Simulation summary

Formula  Symmetry  Theory  Remark  net magnetic moment μ [μ_B/atom]
monoclinic PrAsO3  P21/c  r2SCAN+rVV10  4f moments left out  0.0
monoclinic AlScMgO4  P2/m  r2SCAN+rVV10  -  0.0
orthorhombic Y2CaO4  Cmcm  r²SCAN  -  0.0
rhombohedral In4CdAs4S  R3m  r²SCAN  -  0.0
monoclinic SrAlF5 (strontium pentafluoroaluminate)  P21/c  r²SCAN  -  0.0
orthorhombic Mo4Y4O11  Pbam  r²SCAN  -  0.0
cubic ZnRu3Tm4  Im-3m  r²SCAN  4f moments left out  0.0
Mg6Se5S  C2/m  HSE06  -  0.0
orthorhombic Bi4In4K3  Immm  r2SCAN+rVV10  -  0.0
orthorhombic GaBiSe3  Ama2  HSE06+D3  -  0.0
AgHg2BS4  I-4  r2SCAN+rVV10  -  0.0
monoclinic PbRb3F6  P21/c  r²SCAN  the magnetic order is undecided  0.0
trigonal Ir2La4I3  P-3m1  r2SCAN+rVV10  -  0.0
D0a Ni3Nb  -  r²SCAN  -  0.0
orthorhombic FeYB4  Pbam  r²SCAN  the magnetic order is undecided  0.0
Mg2ZrCu  I4/mmm  r²SCAN  -  0.0
trigonal In3CuSr2  P3m1  r2SCAN+rVV10  -  0.0
trigonal Nb2N (niobium subnitride)  P-3m1  r²SCAN  -  0.0
monoclinic ordered Sb2Te1.5S1.5  Cm  optB86b-vdW  -  0.0
RbLaFe4As4  P4/mmm  r²SCAN  -  0.0
Al(SO4)F  P-1  r2SCAN+rVV10  -  0.0
HSiAsO3  Pnma  r2SCAN+D4  -  0.0
rhombohedral VIn3O6  R-3  r2SCANh  the magnetic order is undecided  0.0
Hg2GeSiAs4  I-4  r2SCAN+rVV10  -  0.0